First-principles data

1. GaAl4P5 (Cmc21), temperature: 300, grain: 20: HSE mean lattice thermal conductivity with one isotope of each element at 300 K by the Boltzmann equation in HSE06 40.89 W/(m K), share of the heat-carrying phonons' scattering that is by four-phonon collisions at 300 K by the Boltzmann equation in HSE06 6.2 %, free path beyond which half of the heat is carried at 300 K by the Boltzmann equation in HSE06 266.6 nm
2. FeAlBP₃O₁₂ (P6₃), temperature: 300: HSE (remark: without scattering by spins) mean lattice thermal conductivity with one isotope of each element at 300 K by the Boltzmann equation in HSE06 5.21 W/(m K)
3. Cu₂Ta₄O₁₁ (copper tantalum oxide) (C2/c), temperature: 300: HSE mean lattice thermal conductivity with one isotope of each element at 300 K by the Boltzmann equation in HSE06 2.70 W/(m K), share of the heat-carrying phonons' scattering that is by four-phonon collisions at 300 K by the Boltzmann equation in HSE06 14.1 %, free path beyond which half of the heat is carried at 300 K by the Boltzmann equation in HSE06 8.0 nm
4. NbV₃O₄(PO₄)₄ (I4), temperature: 300: HSE mean lattice thermal conductivity with one isotope of each element at 300 K by the Boltzmann equation in HSE06 3.00 W/(m K), share of the heat-carrying phonons' scattering that is by four-phonon collisions at 300 K by the Boltzmann equation in HSE06 20.1 %, free path beyond which half of the heat is carried at 300 K by the Boltzmann equation in HSE06 9.1 nm
5. Li₂MgSc₄Ge₂Si₆O₂₄ (P-1), temperature: 300: HSE mean lattice thermal conductivity with one isotope of each element at 300 K by the Boltzmann equation in HSE06 3.72 W/(m K), share of the heat-carrying phonons' scattering that is by four-phonon collisions at 300 K by the Boltzmann equation in HSE06 14.3 %, free path beyond which half of the heat is carried at 300 K by the Boltzmann equation in HSE06 17.3 nm
6. Be₆Al₄Si₈C₁₁N₄ (P3m1), temperature: 300: HSE mean lattice thermal conductivity with one isotope of each element at 300 K by the Boltzmann equation in HSE06 128.74 W/(m K), share of the heat-carrying phonons' scattering that is by four-phonon collisions at 300 K by the Boltzmann equation in HSE06 2.0 %, free path beyond which half of the heat is carried at 300 K by the Boltzmann equation in HSE06 172.7 nm